Simulation summary

HSE06 run on ordered Sn₀.₃₇₅Ge₀.₂₅Si₀.₃₇₅ (space group Cm) finished: volume = 26.0 Å³ per atom
HSE06+D3(BJ) run on ZrSSe (space group R-3m) finished: volume = 22.9 Å³ per atom
r²SCAN+D3(BJ) run on HfSe₃ (space group P2₁/m), uniaxially strained by +1.5% along [010], zero transverse strain finished: computed smallest direct gap = 0.978 eV
r²SCAN run on ZnIn3AsSe4 (space group P1) finished: formation energy = -0.67 eV per atom